Computed values

RPBE on r²SCAN geometries gives one impact of a neutral 5 eV O atom on rearranged form of bare β-Si3N4(0001) (incident along the normal, on a line that passes 1.78 Å from N 0.8 Å below the top and 0.46 Å from Si 1.9 Å below the top, slab at 0 K, at the moment of the greatest force on the projectile) (remark: not checked against measurements; one trajectory, not a mean) a relative potential energy (reference: substrate at rest, projectile far from the surface) of 3.89 eV.
RPBE on r²SCAN geometries gives one impact of a neutral 50 eV Xe atom on clean m-HfO2(-111) (incident along the normal, on a line that passes 0.80 Å from O 1.2 Å below the top and 1.59 Å from Hf 1.2 Å below the top, slab at 0 K, at the moment of the greatest force on the projectile) (remark: not checked against measurements; one trajectory, not a mean) a relative potential energy (reference: substrate at rest, projectile far from the surface) of 20.42 eV.
RPBE on r²SCAN geometries predicts that one impact of a neutral 25 eV Kr atom on uncovered Ru(0001) substrate (incident along the normal, on a line that passes 0.77 Å from Ru at the top and 1.30 Å from Ru 2.0 Å below the top, slab at 0 K, at the moment of the greatest force on the projectile) (remark: not checked against measurements; one trajectory, not a mean) has a relative potential energy (reference: substrate at rest, projectile far from the surface) of 13.77 eV.
RPBE on r²SCAN geometries predicts that one impact of a neutral 75 eV Ar atom on uncovered W(110) substrate (incident along the normal, aimed at a point 0.1 Å from the highest W atom, on a line that passes 0.10 Å from W at the top and 1.48 Å from W 2.1 Å below the top, slab at 0 K, at the moment of the greatest force on the projectile) (remark: not checked against measurements; one trajectory, not a mean) has a relative potential energy (reference: substrate at rest, projectile far from the surface) of 63.80 eV.